Calculations on In<sub>5</sub>NP<sub>2</sub>Sb<sub>2</sub> [Cm] with HSE06 yield a computed band gap of 0.0 eV. Calculations on W<sub>2</sub>Mo intermetallic [Cmcm] with LDA (VWN) yield a density of states within about 0.2 eV of the Fermi level of 0.524 states/eV per atom. With HSE06, we obtain for a slab cut parallel to the (001) plane of BaCaSn intermetallic (about 10 Å thick) a computed band gap of 0.6 eV. Calculations on neutral fluorine in an interstitial position (F<sub>i</sub>) in ordered MoS<sub>0.25</sub>Se<sub>0.5</sub>Te<sub>1.25</sub> [P3m1] (36-atom cell, from the pure elements) with LDA (remark: doubtful: it includes the strain energy of another functional's geometry) yield a formation energy of -1.4 eV. Calculations on FePt<sub>2</sub>Pd<sub>2</sub>Ni<sub>3</sub> intermetallic [P2/m] with r2SCAN yield a density of states within about 0.4 eV of the Fermi level of 0.759 states/eV per atom, a spin polarisation near the Fermi level of -57.82 %, a shear modulus (Hill average) of 88.16 GPa, a Young's modulus (Hill average) of 230.8 GPa, a largest spin moment on one atom of 3.356 μB and a Poisson's ratio (Hill average) of 0.309. With r2SCAN+rVV10, we obtain for zirconium diphosphate (001) [Pnnm] (5.4 Å film) a computed band gap of 4.2 eV. Calculations on a neutral H interstitial in LiSrCrF6 [P312] (27-atom cell) with r2SCAN (remark: doubtful: two programs disagree under PBEsol) yield a largest spin moment on one atom of 3.693 μB. With r2SCAN, we obtain for TaW<sub>2</sub>Al intermetallic [Immm] (remark: doubtful: this method may have relaxed the cell to another structure than the given one) a bulk modulus of 224 GPa. Calculations on ordered MgS<sub>0.5</sub>Se<sub>0.5</sub> (110) [I-42d] (8.2 Å film) with PBEsol+D3 yield an electron affinity of 3.2 eV. With PET-OMAD-S (machine-learned potential), we obtain for BaMgAl<sub>2</sub> intermetallic [C2/m] a volume of 29 Å³/atom. With PBEsol, we obtain for a neutral La interstitial in La3Pt4Zn4 [C2/m] (33-atom cell) a density of states within about 0.4 eV of the Fermi level of 0.553 states/eV per atom. Calculations on Nb2WMo8 [C2/m] with PBEsol yield a density of states within about 0.4 eV of the Fermi level of 0.537 states/eV per atom. Calculations on the (100) surface of Sr5S4Se [C2/m] (12.3 Å film) with TM yield an electron affinity of 2.5 eV. Calculations on LaAg<sub>3</sub>In<sub>2</sub> intermetallic [P6<sub>3</sub>/mmc] with PBEsol yield a density of states within about 0.4 eV of the Fermi level of 0.387 states/eV per atom. With HSE06, we obtain for strontium iridium cobalt oxide (SrIrCoO<sub>6</sub>) [P312] (remark: doubtful) a computed smallest direct gap of 1.155 eV. With LDA, we obtain for magnesium at the platinum position (Mg<sub>Pt</sub>) in platinum telluride (PtTe) [R-3m] (12.5% Mg) a density of states within about 0.4 eV of the Fermi level of 0.508 states/eV per atom. With PET-OMat-S (machine-learned potential), we obtain for Hg<sub>2</sub>MgBe<sub>2</sub>Se<sub>3</sub>Te<sub>2</sub> [Cm] a formation energy of -0.4 eV/atom. Calculations on a neutral Tl vacancy in Tl2Cu2HfSe4 [C2/m] (27-atom cell, from the pure elements) with SevenNet-0 (machine-learned potential) yield a formation energy of 0.3 eV. Calculations on the (010) surface of CaMg2Rh [Pnma] (11.7 Å film) with r2SCAN+SOC yield a work function of 3.3 eV. Calculations on the (11-20) surface of hafnium zirconium nitride (Hf<sub>2</sub>ZrN<sub>2</sub>) [R3m] (9.6 Å film) with HSE06 (remark: doubtful: it includes the strain energy of another functional's geometry) yield a surface energy of 2.3 J/m2. With PBEsol, we obtain for V<sub>3</sub>SiC [Pnma] a volume of 11 Å³/atom. Calculations on the (100) surface of ScNi<sub>2</sub>Al<sub>2</sub> intermetallic [P4/nmm] (7.6 Å film) with r2SCAN yield a mean distance to the nearest neighbour of 2.414 Å, a distance between the film's outermost nuclei of 6.074 Å and a shortest distance between two atoms of 2.302 Å. With mBEEF, we obtain for sodium hafnium iodide (Na<sub>2</sub>HfI<sub>6</sub>) [R-3] a hole mass (harmonic mean over directions) of 0.835 m_e. With vdW-DF2, we obtain for the (100) surface of WCoNi2 [I4/mmm] (5.2 Å film) a net magnetic moment of 0.2 μB/atom.